* orthorhombic NbO6Sr2Tm [Imm2]: HSE (remark: 4f moments left out) net spin moment 0.0 μB per atom
* Lu3YAc4O12 [P-1]: r²SCAN net spin moment 0.0 μB per atom